Q: What does MEAM (force field) give for Co7Ni [Pmm2] (+0.75% biaxial strain in the (001) plane)?
A: The energy relative to the unstrained cell is 1.334 meV/atom and the mean in-plane stress, positive in tension is 2.548 GPa.

Q: What does GGA-PBEsol give for MnTe (manganese telluride) [P6₃/mmc] (+0.5% biaxial strain in the (11-20) plane) (remark: doubtful)?
A: The lattice constant c is 6.271 Å.
When unstrained MnTe (α, NiAs type, P63/mmc) is measured, a = 4.13, c = 6.672 Å (175 K).

Task: estimate the r2SCAN meta-GGA result for NaLi₅Sb₂ [P3m1].
Answer: volume 21.4 Å³ per atom

Task: estimate the PBE0@PBE result for ZnSiO₃ (zinc metasilicate) [C2/m] (+2% uniaxial strain along [010]).
Answer: calculated band gap 5.28 eV

Task: estimate the PBE+D3(BJ) result for chalcopyrite copper aluminum disulfide (+4.5% uniaxial strain along [100]).
Answer: electron effective mass 0.20 electron masses
Experiment gives unstrained CuAlS2 (I-42d) an electron mass of 0.12 m_e (single crystal, exciton reflectivity analysis).

Q: What does GGA-PBEsol give for Ti₂SiGe [Pmmm] (-1.5% biaxial strain in the (001) plane)?
A: The density of states within about 0.2 eV of the Fermi level is 0.598 states/eV per atom, the energy relative to the unstrained cell is 5.436 meV/atom and the mean in-plane stress, positive in tension is -3.894 GPa.

Q: What does GGA-PBE give for SnSi₄ [R-3m]?
A: The formation energy is 0.13 eV per atom.

Task: estimate the PBEsol+D3(BJ) result for Ga2AlNAs2 [P3m1] (-1.5% biaxial strain in the (0001) plane).
Answer: density of states within about 0.2 eV of the Fermi level 0.106 states/eV per atom

Task: estimate the HSE06 hybrid DFT result for a two-dimensional structure of Sn₂BiNbO₆ (+0.8% biaxial strain in its plane).
Answer: electron affinity 2.37 eV

Q: What does GGA-PBEsol give for Pb₂CGe [Cm] (-3% biaxial strain in the (100) plane)?
A: The longest distance from C to its first shell of neighbours is 2.333 Å and the strain normal to the (100) plane is 2.531 %.

Q: What does r2SCAN meta-GGA give for Hf2Zr3N5 [R-3m] (+0.5% uniaxial strain along [010])?
A: The calculated band gap is 0.00 eV.

Task: estimate the GGA-PBE result for PbAlAsSe [P4/mmm].
Answer: volume 24.5 Å³ per atom